First-principles data

crystal	case	functional	remark	result
Ta at the Σ17 (530)[001] symmetric tilt grain boundary in bcc Mo	substituting for Mo, 3.46 solute atoms per nm²	r²SCAN + Landauer transport	this method missed its lab check on pure metals' clean boundaries; may not be converged	solute contribution to the specific grain boundary resistance 0.074 fΩ m²; resistance-area product 0.934 fΩ m²; mean probability of electron backscattering at the interface 52.8 %; Landauer conductance per unit area 0.5655 ×10¹⁵ S/m²
Ge (germanium)	Ga<sub>Ge</sub>–N<sub>Ge</sub> pair, at the measured lattice, charge -1, spin 1/2, about C3v symmetry, nucleus: Ge with 4 Ge at 2.45 to 2.46 Å, 9.67 Å from the atom with the most spin, mean of 3 alike	r²SCAN on HSE06 geometries	the cell is far too small for this state; sensitive to the k-mesh; rough, as it's sensitive to the k-mesh; the isotropic part lacks core polarization	a<sub>iso</sub>(⁷³Ge) -6.84 MHz; ⁷³Ge dipolar hyperfine constant T (A∥ = a<sub>iso</sub> + 2T) -0.17 MHz